r2SCAN meta-GGA run on LiMn2Si4B24 in P1 finished: net magnetic moment μ = 0.00 Bohr magnetons per atom
DFT (PBEsol) run on Pt2CuBe in Fm-3m finished: net magnetic moment μ = 0.00 Bohr magnetons per atom
the learned potential PET-MAD, at its own relaxed structure and not DFT's run on InGa2 in R-3m, no. 166 finished: mean atomic volume of the MLFF-optimized structure = 22.01 Å³/atom, MLFF-predicted E_form after MLFF relaxation = 0.063 eV per atom, MLIP energy above competing phases (MLIP-relaxed structures) = 63 meV atom⁻¹
r²SCAN+rVV10 run on Ga2RuO6 in P42/mnm (remark: the magnetic order is undecided) finished: net magnetic moment μ = 0.21 Bohr magnetons per atom